First-principles data

When the uncharged aqueous species [Ti(SO₄)₂(H₂O)₄] (pentagonal bipyramidal, singlet, ligand bound by 3 sulfuryl O; ligand, in any protonation state: sulfate) is calculated with B3LYP-D4/C-PCM with no outer waters, the shortest bond length from Ti to the ligand's sulfuryl O is 1.809 Å, the longest bond length from Ti to the ligand's sulfuryl O is 2.024 Å, the minimum Ti–O(H2O) bond distance is 2.091 angstrom and the greatest titanium–oxygen bond length to an aqua ligand is 2.123 angstrom.